First-principles data

We ran r2SCAN on Si→In substitution at the Sc3Si5(11-20)/Si(001) junction interface (1.12×10¹⁴ cm⁻²) (remark: an idealized interface; this method failed its lab check) and found that its shift of the electron barrier (doped less clean) is 0.14 eV.